First-principles data

| Compound | Symmetry | Functional | Result |
|---|---|---|---|
| Mg2Ag3Zn | Cmmm | r2SCAN meta-GGA | free-carrier plasma frequency 7.59 eV; Fermi velocity v_F (rms) 12.3 ×10⁵ m/s; product of electrical resistivity ρ and carrier mean free path λ 10.9 ×10⁻¹⁶ Ω m²; lowest free-carrier plasma energy 7.33 eV; largest principal plasma frequency 8.08 eV; product of resistivity and electron mean free path along the most favourable axis 9.74 ×10⁻¹⁶ Ω m² |
| SrZn6Si2 | P4/mmm | r2SCAN meta-GGA | Sr 4d PDOS at E_F (states/eV/Sr atom) 0.24; Zn 3d PDOS at E_F (states/eV/Zn atom) 0.007; Si 3p PDOS at E_F (states/eV/Si atom) 0.21 |
| Sr2LaRh9 | R-3m | r2SCAN meta-GGA | electronic density of states at the Fermi level N(E_F) 0.86 per eV per atom |
| Ca2Pt4Ge3Bi | P-4m2 | r2SCAN meta-GGA | wavelength of the dip in reflectivity 420 nm; reflectivity at the dip wavelength 30 % |
| La10Si17 | Imm2 | r2SCAN meta-GGA | NN Si–Si separation 2.37 Å; d_NN(La–Si) 3.16 Å |
| Sc3CSb | Cmcm | r2SCAN meta-GGA | lightness in the CIE L*a*b* color space 70; redness (a*) -1; CIELAB b* -1; C*_ab 2 |
| Ta4Nb3W | Pmna | r2SCAN meta-GGA | Ta 5d PDOS at E_F (states/eV/Ta atom) 1.04; Nb 4d PDOS at E_F (states/eV/Nb atom) 0.95; W 5d PDOS at E_F (states/eV/W atom) 0.75 |
| KNaCdO2 | C2/m | r2SCAN meta-GGA | electron DOS mass m_de 0.40 mₑ; effective density of states in the conduction band at 300 K 6.3e+18 cm⁻³; energy difference between the first and second conduction bands 1.74 eV; hole mass 2.9 mₑ; effective hole mass for density of states calculations 5.7 mₑ; effective valence band density of states (300 K) 3.4e+20 cm⁻³ |